First-principles data

- AsBaO₈PSe (Cm, No. 8): SG4 highest zone-centre vibration of the computed cell 1086 cm⁻¹
- La4Al3GaO12 (P-1): PBEsol highest zone-centre vibration of the computed cell 741.0 cm⁻¹
- Cs₂KLi₃O₁₂Se₃ (Imm2, No. 44): SevenNet-0 (machine-learned potential) highest zone-centre vibration of the computed cell 914.6 cm⁻¹
- NbO₁₀VW₂ (C2, No. 5): PET-OMat-S (machine-learned potential) highest zone-centre vibration of the computed cell 951.9 cm⁻¹
- CuHfLiS₄Zn (P222, No. 16): vdW-DF3-opt2 highest zone-centre vibration of the computed cell 398.8 cm⁻¹, energy of mixing from Cu2ZnHfS4 and Li2ZnHfS4 in the P-42m structure 4.406 meV/atom
- TlInCdGeSe4 (I222): rev-vdW-DF2 highest zone-centre vibration of the computed cell 249.1 cm⁻¹
- B₄Hf₃N₄Sn₅ (Cm, No. 8): PET-OMat-S (machine-learned potential) (remark: doubtful: it relaxed to a cell whose proportions differ from the given one's by over 8%) highest zone-centre vibration of the computed cell 990.0 cm⁻¹
- ScGaAlInN4 (Pm): PBEsol highest zone-centre vibration of the computed cell 685.2 cm⁻¹, energy of mixing from ScGaAl2N4 and ScGaIn2N4 in the Pm structure 44.92 meV/atom